r2SCAN on PBEsol geometries predicts that randomly placed Si vacancies in TiSi (Pnma) (6.2 per 100 lattice sites, or 12% of the Si sites, begun with parallel moments) (remark: this functional tends to overestimate metals' moments; relaxed without spin) has a mean absolute value of the on-site magnetic moments m_i of 0.06 μB and a largest local magnetic moment magnitude of 0.95 μB.